In2Ni3Cu (P-6m2)
functional: RPBE
density of states within about 0.2 eV of the Fermi level: 0.527 states/eV per atom

Li2PdSb (F-43m)
functional: DFT (LDA)
density of states within about 0.2 eV of the Fermi level: 0.298 states/eV per atom
mean Fermi velocity: 8.345 10⁵ m/s
Drude plasma energy (mean over directions): 6.145 eV
resistivity times mean free path, ρλ (mean over directions): 11.28 10⁻¹⁶ Ω m²

Zr2SSe2Te, sheet, -1% biaxial strain in its plane
functional: DFT (LDA)
remark: doubtful
density of states within about 0.2 eV of the Fermi level: 0.167 states/eV per atom

NbAl2 (P6/mmm)
functional: revPBE
density of states within about 0.2 eV of the Fermi level: 0.614 states/eV per atom
mean Fermi velocity: 4.035 10⁵ m/s

CrWO6, two-dimensional crystal, on the lattice of WMoO6
functional: DFT (PBEsol)
remark: doubtful
density of states within about 0.2 eV of the Fermi level: 0.160 states/eV per atom

Sn2Mn3V3 (Pm), +1% uniaxial strain along [010]
functional: DFT (PBE)
remark: doubtful
density of states within about 0.2 eV of the Fermi level: 0.699 states/eV per atom
spin polarisation near the Fermi level: 10.51 %
largest spin moment on one atom: 2.342 μB

CuY2O4 (I4/mmm), at 2 GPa
functional: DFT (LDA)
remark: doubtful
density of states within about 0.2 eV of the Fermi level: 0.098 states/eV per atom

SnHfSi (Fdd2), at 1.5 GPa
functional: optB88-vdW
density of states within about 0.2 eV of the Fermi level: 0.343 states/eV per atom

Ta2NbP3 (P-62m)
functional: RPBE
density of states within about 0.2 eV of the Fermi level: 0.356 states/eV per atom

NiMgAsCl (P-6m2)
functional: SCAN
density of states within about 0.2 eV of the Fermi level: 0.801 states/eV per atom
mean Fermi velocity: 2.146 10⁵ m/s
spin polarisation near the Fermi level: -50.60 %

GeWO5 (Amm2)
functional: DFT (PBEsol)
density of states within about 0.2 eV of the Fermi level: 0.125 states/eV per atom

ordered MoTaSe1.5Te2.5, two-dimensional crystal
functional: DFT (PBEsol)
density of states within about 0.2 eV of the Fermi level: 0.421 states/eV per atom

ReMo2S3Se3, two-dimensional crystal, -0.75% biaxial strain in its plane
functional: LDA+SOC
remark: doubtful: the average over energy may be far from the value at the Fermi level itself, and can even change the other way
density of states within about 0.2 eV of the Fermi level: 0.593 states/eV per atom

Fe3SeO6 (R3), on the lattice of Fe3SO6
functional: DFT (r2SCAN)
remark: doubtful: the average over energy may be far from the value at the Fermi level itself, and can even change the other way
density of states within about 0.2 eV of the Fermi level: 0.699 states/eV per atom
spin polarisation near the Fermi level: -37.13 %

Zr5C2N3 (I4/mmm)
functional: DFT (PBEsol)
density of states within about 0.2 eV of the Fermi level: 0.269 states/eV per atom

Al5Cu3Pt2 (P4/mmm), -1.5% biaxial strain in the (001) plane
functional: DFT (LDA)
density of states within about 0.2 eV of the Fermi level: 0.277 states/eV per atom

ZrTiC2 (P4/mmm)
functional: DFT (PBEsol)
density of states within about 0.2 eV of the Fermi level: 0.160 states/eV per atom
mean Fermi velocity: 4.974 10⁵ m/s

ScN (P6_3/mmc), started as P63/mmc
functional: DFT (r2SCAN)
density of states within about 0.2 eV of the Fermi level: 0.037 states/eV per atom

NiCoIrMo (Pmmm), on the lattice of NbIrCoNi
functional: DFT (LDA)
density of states within about 0.2 eV of the Fermi level: 1.110 states/eV per atom
mean Fermi velocity: 2.364 10⁵ m/s
largest spin moment on one atom: 0.000 μB

AuGaSSe (Cm), -0.5% biaxial strain in the (001) plane
functional: PBE+D3(BJ)
remark: doubtful
density of states within about 0.2 eV of the Fermi level: 0.218 states/eV per atom

MoReS2Se2 (Cm), +2% biaxial strain in the (100) plane
functional: optB88-vdW
density of states within about 0.2 eV of the Fermi level: 0.482 states/eV per atom

ordered Na0.5Li0.5MnS2 (Pm)
functional: DFT (PBE)
density of states within about 0.2 eV of the Fermi level: 0.547 states/eV per atom
spin polarisation near the Fermi level: 99.99 %
largest spin moment on one atom: 3.741 μB

ReWSe2Te2 (P3m1)
functional: PBE+rVV10L
density of states within about 0.2 eV of the Fermi level: 0.578 states/eV per atom

Co3WGeSi3 (R3)
functional: DFT (PBE)
density of states within about 0.2 eV of the Fermi level: 0.760 states/eV per atom